DFT results

We ran DFT (PBEsol) on Mn₅Ru intermetallic in Amm2 and found that its energy of formation is 0.0 eV/atom.